First-principles data

crystal  space group  system  method  remark  result
HfTi2Cr2N5  No. 160  -1.2% (10-10) biaxial strain  r2SCAN  -  N(E) within ~0.2 eV of EF 0.282 states/eV per atom; spin polarisation of the electronic states near the Fermi level -25.65 %; highest spin magnetic moment among all atomic sites 2.373 μB; E(ε) − E(0) 4.971 meV atom⁻¹; mean in-plane stress σ∥ (positive = tensile) -6.976 GPa
Pd4AuCuSn2  Pmmm  -4.5% biaxial strain in the (001) plane  PET-OMat-S (machine-learned potential)  -  average volume per atom 16 Å^3/atom
ordered LiTaSe0.5Te1.5  No. 156  -  HSE06  -  enthalpy of formation -0.8 eV/atom
SrCa3MgIn3  No. 166  R-3m-type order, 50% pairs of dissimilar atoms  HSE03  doubtful: it includes the strain energy of another functional's geometry  energy per atom referenced to the R3m-ordered phase with 50% unlike pairs 5.095 meV atom⁻¹
CaZn2S3  No. 12  -  HLE16  -  calculated electronic band gap 2.7 eV
YAgSi  P63/mmc  -  rev-vdW-DF2  -  average volume per atom 21 Å^3/atom
U2Fe3Sn  No. 194  -  MACE-MPA-0 (machine-learned potential)  without LO-TO splitting  highest-frequency Γ mode without LO–TO splitting 229 cm^-1
VWMoSe6  No. 156  -  rVV10  -  magnetization M 0.1 μ_B/atom